At the r²SCAN level, Sc2Cu2P3 [C2/m] shows a net spin moment of 0.00 μB per atom.
At the r²SCAN+rVV10 level, CaBi2Te4 [R-3m] shows a net spin moment of 0.00 μB per atom.
At the HSE06 level, tristrontium aluminate [C2/c] shows a net spin moment of 0.00 μB per atom.
At the r²SCAN+rVV10 level, LiSn₄Se₅ [I4/m] shows a net spin moment of 0.00 μB per atom.
At the r²SCAN level, Ta2NiB2 [Immm] shows a net spin moment of 0.00 μB per atom.
At the r²SCAN+rVV10 level, Na2PtSe2 [Cmc21] shows a net spin moment of 0.00 μB per atom.
According to r²SCAN+U, Li₄Mn₃O₈ [C2/m] (remark: the magnetic order is undecided) has a net spin moment of 0.60 μB per atom.
At the optB88-vdW level, B2 cobalt monoaluminide [Pm3̄m] shows a net spin moment of 0.00 μB per atom.
According to r²SCAN, BaLa₈Co₄ [I4/m] has a net spin moment of 0.00 μB per atom.
According to r²SCAN+rVV10, LiLu₂Te₃ [C2/m] has a net spin moment of 0.00 μB per atom.
According to r²SCAN+U, BaMn₂Fe₄O₁₁ [P6₃/mmc] has a net spin moment of 0.22 μB per atom.
At the r²SCAN level, ThMnCo4 [P-6m2] shows a net spin moment of 1.50 μB per atom.
According to r²SCAN+rVV10, Nb₂W₃ [I4/mmm] has a net spin moment of 0.00 μB per atom.
According to r²SCAN+rVV10, olivine-type Mg2SiS4 [Pnma] has a net spin moment of 0.00 μB per atom.
According to GGA-PBEsol, Dy5Mg2 [I4/mmm] (remark: 4f moments left out) has a net spin moment of 0.00 μB per atom.
At the r²SCAN+rVV10 level, Sc₂MoO₆ [P4₂/mnm] shows a net spin moment of 0.00 μB per atom.
According to r²SCAN+D4, HgGa₂Se₂ [R3̄m] has a net spin moment of 0.00 μB per atom.
According to r²SCAN, ordered Ga₀.₂₅Al₀.₇₅As [P4̄3m] has a net spin moment of 0.00 μB per atom.
According to r²SCAN, Hf4TaN4 [I4/m] has a net spin moment of 0.00 μB per atom.
At the r²SCAN level, LaGaTe₂ [P2₁/m] shows a net spin moment of 0.00 μB per atom.
According to r²SCAN, Sc₈OsPt₂ [C2/m] has a net spin moment of 0.00 μB per atom.
At the r²SCAN+rVV10 level, ordered LaTe₀.₇₅S₀.₂₅ [R3̄m] shows a net spin moment of 0.00 μB per atom.
According to HSEsol, wurtzite-derived Zn₂PN₃ has a net spin moment of 0.00 μB per atom.
At the HSEsol level, BaZnOSe [Cmcm] shows a net spin moment of 0.00 μB per atom.
According to r²SCAN, GeSiTe₃ [P1̄] has a net spin moment of 0.00 μB per atom.
According to r²SCAN, Y₆Mg₅Sn [Cmmm] has a net spin moment of 0.00 μB per atom.
At the r²SCAN level, Tl₇Pb₅ [Pmm2] shows a net spin moment of 0.00 μB per atom.
According to r²SCAN, Sc4GeTe3 [I4/mmm] has a net spin moment of 0.00 μB per atom.
At the HSE06+D3 level, Ag₂BeSiTe₄ [I4̄] shows a net spin moment of 0.00 μB per atom.
At the HSE06 level, W5N6 [P63/mcm] shows a net spin moment of 0.00 μB per atom.
According to r²SCAN, TaRu4Ga3 [I4/mmm] has a net spin moment of 0.00 μB per atom.
According to HSE06, InNbO₃ [Fd3̄m] has a net spin moment of 0.00 μB per atom.